First-principles data

aqueous [Cu(NH3)2(H2O)4]³⁺, octahedral, triplet / ωB97M-V/SMD//B3LYP-D4 with no outer waters / Wiberg bond index between Cu and coordinated ammonia 0.37 / lowest Cu–O(H2O) WBI 0.16 / maximum Cu–OH₂ Wiberg bond index 0.24